DFT results

CuMgVO$_4$ [#63] by r2SCAN => mean Cu on-site force constant 71 N/m, mean Mg on-site force constant 133 N/m, mean V on-site force constant 697 N/m, mean O on-site force constant 231 N/m